Simulation summary

Formula	Symmetry	System	Theory	Remark	Magnetization M [μB per atom]
Ti<sub>2</sub>Mn<sub>2</sub>VNiAl<sub>2</sub>	P-4m2, tetragonal	-	PBEsol+SOC	doubtful	0.27
RuNi<sub>5</sub>Cu<sub>2</sub>	P-6m2, hexagonal	under 2.5 GPa pressure	DFT-PBEsol	-	0.39
Ca<sub>2</sub>CoNi<sub>3</sub>	C2/m, monoclinic	+3.6% uniaxial deformation along [010]	DFT-PBEsol	-	0.00
YFeC2	Amm2	-	DFT-HSE06	-	0.50